formula; space group; theory; calculated bandgap [eV]; lab value
B2O2S; P63/m; r2SCAN+rVV10; 4.3; -
Ti4CrFeC4H2; #99; DFT-PBEsol; 0.0; -
LuTiO3; Cc; r2SCAN+U; 0.9; -
Tl4SiO4; #86; DFT-HSE06; 2.5; -
Ba(VO)2F8·H2O; Fdd2; DFT-HSE06; 4.6; -
Ni2ZrSn; Fm-3m; DFT-r2SCAN; 0.0; band gap = 0 eV (Heusler, a metal, no gap)
V2O5; #12; r2SCAN+rVV10; 1.9; V2O5 (Pmmn): band gap = 2.2 eV
LuScAl2O6; Pmc21; DFT-r2SCAN; 5.0; -
Zn2NiO3; #164; HSEsol; 3.0; -
NiWSiO6; #141; r2SCAN+U; 3.6; -
Zn3O2Se; #14; r2SCAN+rVV10; 1.8; -
LiAgGeO2; Cm; DFT-r2SCAN; 0.0; -
Cu2SiO4; #129; r2SCAN+U; 2.2; -
C2OF6; C2; DFT-HSE06; 10.9; -
Zn2Ti3O8; #143; DFT-r2SCAN; 3.8; -
Fe6In7GaO21; #11; r2SCAN+U; 2.1; -